Simulation summary

With DFT (r2SCAN), we obtain for rhombohedral AgHg4Se5 (No. 160) a bulk modulus of 51 GPa. With r2SCAN, harmonic, we obtain for rhombohedral Zr35Ti36IrAl36 (No. 166) (element: Ir) a lowest optical phonon at Γ (negative if imaginary) by r2SCAN of 33 cm⁻¹, a highest phonon at Γ without the LO shift by r2SCAN of 347 cm⁻¹, a most imaginary phonon (negative, or 0 if there is none) by r2SCAN of 0 cm⁻¹, a top of the phonon spectrum by r2SCAN of 347 cm⁻¹, a mean phonon frequency by r2SCAN of 207 cm⁻¹ and a ratio of the lowest phonon gap's upper edge to its lower (1 if there is no gap) by r2SCAN of 1.03.